Calculations on ScMoO4F (C2/m) with r2SCAN+D3(BJ) (remark: doubtful: it relaxed to a cell whose proportions differ from the given one's by over 8%) yield a volume of 16 Å³/atom.